DFT results

the reaction MoH2(EtCp)2* + H* → MoH(EtCp)2* + H2* on Mo(110) precovered with 9.1 H per nm², 1.75 nm² cell | RPBE//rev-vdW-DF2 (remark: an adsorbate's ring lies on the surface, and has nearly left its metal; the barrier may be too high, as the path starts above the reactants' lowest state) | activation barrier from the separately adsorbed reactants 2.37 eV
conversion of adsorbed RhCl(CO)2 and adsorbed aluminum into adsorbed Rh(CO)2 and adsorbed AlCl on Rh(100) | RPBE//rev-vdW-DF2 | activation barrier from the separately adsorbed reactants 0.20 eV